DFT results

We ran r2SCAN+rVV10 on the reaction GeCl4 → GeCl3* + Cl* (opening one of the surface's Si-Ge bonds) on Si0.5Ge0.5(100)-(2×1), with one H on each dimer atom (1.22 nm² cell) (remark: this method missed its lab check on barriers; a lower path may exist; one random arrangement of the alloy; other bonds change too) and found that its ΔE‡ (from the adsorbed state) is 1.58 eV and its TS energy relative to separated reactants is 1.23 eV.
When the reaction N-H* + Ru(EtCp)2 → N-Ru(EtCp)* + EtCpH (Ru(EtCp)2 = bis(ethylcyclopentadienyl)ruthenium) at a full inhibitor layer of butanethiol (bound by BuSH + NH2* → C4H9S* + NH3; 3.4 per nm²), less one molecule per cell, on silicon (100)-(2×1) surface in which every dimer carries one NH2 group and one hydrogen atom (NH2 always on the same side of the row) (surface cell area 1.18 nm²) is calculated with r2SCAN+rVV10 (remark: not checked against measurements; crowded by its periodic images), the ΔE‡ (from the adsorbed state) is 3.39 eV.